Computed values

crystal & space group & theory & result \\
\hline
La$_{2}$MoO$_{10}$Se$_{2}$ & P$\bar{1}$ & r2SCAN & principal component of the electric field gradient at the molybdenum site 5.59 ×10²¹ V/m²; asymmetry parameter of the electric field gradient at Mo 0.70; magnitude of the Mo quadrupole coupling constant 2.97 MHz; highest Mo NQR frequency 0.827 MHz \\
AlYBa$_{2}$Se$_{5}$ & P$\bar{1}$ & r²SCAN+rVV10 & principal component of the electric field gradient at the yttrium site 2.37 ×10²¹ V/m²; asymmetry parameter of the electric field gradient at Y 0.90; principal component of the electric field gradient at the aluminum site 1.29 ×10²¹ V/m²; asymmetry parameter of the electric field gradient at Al 0.93; magnitude of the Al quadrupole coupling constant 4.58 MHz; highest Al NQR frequency 1.22 MHz \\